| crystal | space group | method | theoretical band gap [eV] |
|---|---|---|---|
| trigonal Tl3SrNi2F9 | P-3m1, no. 164 | HSE06 | 5.06 |